DFT results

Crystal & Symmetry & System & Functional & Remark & Result \\
\hline
gaseous Rh(CO)(PMe3) & - & name: carbonyl(trimethylphosphine)rhodium & ωB97M-V//ωB97X-D3(BJ) & - & energy of the optimised cation relative to the vertically ionised molecule -0.67 eV; change in anion energy upon geometry optimization from the neutral structure -0.32 eV \\
single gas-phase pair of neutral Sb and Re atoms & - & lowest-lying state found, measured from the free-atom dissociation limit & scalar-relativistic ωB97M-V & not checked against measurements & interaction potential at an internuclear distance of 0.9 Å 468.7 eV; interaction potential at an internuclear distance of 1 Å 298.0 eV \\
dissociation of CH$_{3}$C(CH)CH* into CH$_{2}$C(CH)CH* and H* on Si-terminated hexagonal MoSi$_{2}$(10$\bar{1}$1) & - & - & optB88-vdW//rev-vdW-DF2 & the same calculation in rev-vdW-DF2 missed its lab check & forward barrier E$_{a}$,fwd, referenced to the adsorbed reactant 1.07 eV \\
V_O at the 180° (100) DW in polar o-phase Hf$_{0.5}$Zr$_{0.5}$O$_{2}$ (Pca2_1) & - & tetragonal pattern: kept, polar layers: in register, cation order: alternating planes along c, defect charge: 0, position in nonpolar parent cell: (0.25, 0.25, 0.25), O site coordination: 4, wall area per defect: 51 Å² & r2SCAN+rVV10 & not checked against measurements & magnitude of the energy change of the defect from one domain to the other 0.038 eV \\
amorphous TiO$_{2}$ with 4.1 OH/nm² & - & reaction HfCp(NMe2)3 → Hf(C5H5)(NMe2)2* + NMe2* (HfCp(NMe2)3 = (cyclopentadienyl)tris(dimethylamido)hafnium), 1.46 nm² slab cell, gas phase at 10 Pa & transition-state theory on rev-vdW-DF2//r2SCAN+rVV10 & this method missed its lab check on sticking probabilities; a higher saddle may lie on the way; one patch of a glass that a learned potential made; the adsorbed molecule has a nearly broken bond; the product can fall back, so it assumes a further step that takes 1 s; with estimated vibrations & log10 of the site-normalised net rate (s⁻¹) at 150 °C, parallel reactions not considered 0.5; log10 of the site-normalised net rate (s⁻¹) at 250 °C, parallel reactions not considered -3.1; log10 of the site-normalised net rate (s⁻¹) at 350 °C, parallel reactions not considered -5.5; log10 of the site-normalised net rate (s⁻¹) at 450 °C, parallel reactions not considered -7.2 \\
W & No. 229 & suspended (110)-oriented film, 0.67 nm in thickness,, number of atomic layers N = 3 & PBEsol on rescaled r2SCAN geometries & not checked against measurements & excess energy with respect to bulk at 0 K 1.075 eV atom⁻¹; (E − E$_{bulk}$)/A at 0 K (A the nominal surface area) 3.67 J m-2 \\
Cu & No. 225 & suspended (100)-oriented film, 0.72 nm in thickness,, 4 layers of atoms, upper face decorated with ordered fluorine adatoms at an areal density of 7.8 nm⁻² & r2SCAN & this method missed its lab check on elements' work functions & mean work function φ (upper and lower surfaces) 5.62 eV \\
reactant complex of the gas-phase abstraction Pt(MeCp)(CH3)3 + Cl → Pt(cyclo[C(CH2)CHCHCHCH])(CH3)3 + HCl & - & doublet state & ωB97M-V//ωB97X-D3(BJ) & not checked against measurements & enthalpy relative to the separated reactants at 298 K -117.7 kJ/mol \\
a shorted capacitor of polar (Pca21) Hf0.5Zr0.5O2 (001) between Mo(110) electrodes & - & 8 cation planes thick, ordered alloy, bcc Mo strained to fit the film, abrupt single-domain model, polarization counted from cubic fluorite, polarized from bottom to top, with one O vacancy between cation planes 5 and 6 from the bottom, on a site that is threefold in the bulk, one per 79 Å², neutral cell, planes counted from the interface that the polarization points away from & r2SCAN+rVV10 & not checked against measurements; the defect is spread over several sites & defect-induced Δ(E$_{band}$ − E$_{F}$) in cation plane 1 -0.14 eV; defect-induced Δ(E$_{band}$ − E$_{F}$) in cation plane 2 -0.37 eV; defect-induced Δ(E$_{band}$ − E$_{F}$) in cation plane 3 -0.56 eV; defect-induced Δ(E$_{band}$ − E$_{F}$) in cation plane 4 -0.72 eV; defect-induced Δ(E$_{band}$ − E$_{F}$) in cation plane 5 -0.74 eV; defect-induced Δ(E$_{band}$ − E$_{F}$) in cation plane 6 -0.71 eV \\
the reaction chain-C6* → CCCC* + C2* on Ru(10-15) & - & chain-C6: a chain of bare carbon atoms & r2SCAN+rVV10//rev-vdW-DF2 & not checked against measurements & Δ$_{r}$E for separately adsorbed species -0.83 eV \\
reaction Ir(cyclo[C(CHCH3)CHCHCHCH])(cod)* → Ir(cod)* + cyclo[C(CHCH3)CHCHCHCH]* on Si-terminated IrSi(011) (axes b < a < c) & - & cod: 1,5-cyclooctadiene & optB88-vdW//rev-vdW-DF2 & the same calculation in rev-vdW-DF2 missed its lab check; no saddle was found on the path & activation energy along the proposed path, from the adsorbed reactant 0.24 eV \\
Th at the Ir(111)/TiN(111) coincidence interface with N-terminated TiN & - & optimal segregation site, A = 1.02 nm² per solute, coincidence lattice of 16:13 surface meshes, azimuthal rotation 13.9°, TiN strained by 0.8% and 0.8% & r2SCAN & an idealized interface, with no sites tried inside the TiN & solute-to-nearest-N distance for the Th solute 2.25 Å; solute-to-nearest-Ir distance for the Th solute 2.79 Å; solute-to-nearest-Ti distance for the Th solute 3.01 Å; Bader charge of the Th solute 2.22 e; Voronoi cell volume of the Th solute 18.9 Å3 \\
an extra Cl atom in amorphous Ru50Ta50 & - & mean over cells, without zero-point energy & RPBE on rescaled r2SCAN geometries & not checked against measurements; a site's energy may be too low, if the glass itself settled; a learned potential made the glass & ΔE$_{sol}$ per atom from Cl$_{2}$(g) at the lowest-energy site 1.17 eV \\
H-covered 4H-SiC(0001) & - & reaction Al(CH3)3(g) + H* → Al(CH3)2* + CH4(g) (exchange with a surface group; the two bonds swap partners) at a surface Si atom, 0.98 nm² cell & r2SCAN+rVV10 & - & transition-state Bader charge of the reacting Si atom 2.04 e; transition-state Bader charge of the reacting H atom -0.25 e; transition-state Bader charge of the reacting Al atom 2.32 e; transition-state Bader charge of the reacting C atom -0.51 e \\
gas-phase reaction Al(iPr-fmd)3 → Al(iPr-fmd)2 + iPr-fmd & - & iPr-fmd: N,N'-diisopropylformamidinato & r2SCAN-D4//PBE0-D3(BJ) & not checked against measurements & enthalpy of bond dissociation at 298 K 440.8 kJ/mol \\
the aqueous cleavage of the Si-O bond of Si(OSiH3)(OH)2-OH (a cluster model of SiO2) by HF2⁻ & - & 3 further explicit waters, etchant at 1 mol/L, associative path & DLPNO-CCSD(T)/CBS//B3LYP-D4 plus ωB97M-V/SMD solvation & this method missed its lab check; the change with temperature is unreliable & base-10 logarithm of the per-bond Eyring rate in s⁻¹ at 80 °C and an etchant concentration of 1 mol L⁻¹ 2.9 \\
EtCpH on Mo(110) & - & EtCpH: 1-ethylcyclopentadiene & detailed balance with unit sticking on r2SCAN+rVV10//rev-vdW-DF2 & the same calculation in rev-vdW-DF2 missed its lab check on binding energies & log10(k$_{des}$/s⁻¹) at 200 °C -12.0; log10(k$_{des}$/s⁻¹) at 300 °C -6.6; log10(k$_{des}$/s⁻¹) at 400 °C -2.9 \\
HCl-induced splitting of MoO$_{2}$(OH)-OMoO$_{2}$OH (MoO$_{3}$ model cluster) at its Mo–O bond under aqueous conditions & - & with 3 extra waters treated explicitly, 1 mol L⁻¹ preassembled etchant, metal first coordinates the incoming group & ωB97M-V/SMD//B3LYP-D4 & this method missed its lab check; the change with temperature is unreliable; the metal has fewer neighbors than in many solids, so may react far more easily than its film; the metal may hold too few waters; ωB97M-V's barriers on metals are below measured ones; forms with a further bridge, which can be much lower, were left out & ΔG‡ at 80 °C (maximum rise in G from the reactants or any prior minimum) 90.2 kJ/mol; log₁₀(k$_{TST}$/s⁻¹) per bond (80 °C, [preassociated etchant] = 1 M) -0.5 \\
Al & Fm-3m & Ta migration by the vacancy mechanism, path: the lowest for long-range travel, on Al's site, paired with a vacancy of Al & PBEsol & this method missed its lab check & lowest principal value of the migration dipole tensor, P$_{saddle}$ − ⟨P$_{ground}$⟩ with the ground state averaged over its orientations (positive when it dilates the lattice) -4.1 eV; ΔP$_{2}$ (ΔP$_{1}$ ≤ ΔP$_{2}$ ≤ ΔP$_{3}$), principal values of the saddle-point elastic dipole minus the orientation-averaged ground-state dipole, positive = expansive -1.5 eV; largest principal value of the saddle-point elastic dipole tensor relative to the orientationally averaged ground-state dipole tensor (positive for lattice expansion) 6.9 eV \\
sapphire (Al$_{2}$O$_{3}$) & - & H$_{i}$–Ge$_{Al}$ pair, lowest-energy configuration for each charge state & r2SCAN & the supercell may bias an open shell's anisotropy; not checked against measurements & change in formation energy per unit tensile biaxial strain in the (001) plane for charge state -1 with the Fermi level at the valence band maximum -468 meV/%; strain derivative of the defect formation energy under uniaxial tension along [100], charge state -1, Fermi level at the VBM -165 meV/% \\
Si-terminated NbSi$_{2}$(10$\bar{1}$2) with one Nb atom 4.1 Å below the surface replaced by B & - & structural relaxation displaces boron from the site & BEEF-vdW on rescaled rev-vdW-DF2 geometries & the same calculation in rev-vdW-DF2 missed its lab check on pure metals; metastable, as the impurity lies lower away from the site & ΔE$_{sub}$ (B from BH$_{3}$(g) − 3/2 H$_{2}$(g), Nb to Nb(s)) 4.08 eV \\
face-centered cubic Rh & - & Co$_{Rh}$ center & RPBE & - & solute local moment 1.9 Bohr magnetons; total magnetization change on defect formation 2.8 Bohr magnetons \\
O vacancy decorated with 2 F atoms near the amorphous HfO$_{2}$/amorphous InGa$_{3}$Zn$_{2}$O$_{8}$ interface & - & a-InGa$_{3}$Zn$_{2}$O$_{8}$ side of interface 1, d = 2.5 Å & HSE06 & one site in one model; includes a wider rearrangement of the stack; a lower structure may be missing; not checked against measurements & reaction energy of passivation with F$_{2}$ as the atomic reservoir, E$_{F}$ at midgap of amorphous InGa$_{3}$Zn$_{2}$O$_{8}$ (negative if exothermic) -4.29 eV; passivation reaction energy (negative if exothermic) from 2 HF, releasing H$_{2}$, Fermi level at mid-gap of amorphous InGa$_{3}$Zn$_{2}$O$_{8}$ 1.52 eV \\
dissociative electron capture by C$_{2}$F$_{5}$CH$_{2}$OH in the gas phase giving CF$_{3}$CF$_{2}$CH$_{2}$ + OH⁻ & - & parent molecule: 2,2,3,3,3-pentafluoro-1-propanol & PBE0-D3(BJ)//ωB97X-D3(BJ) & not checked against measurements & thermodynamic threshold energy at 0 K 2.29 eV \\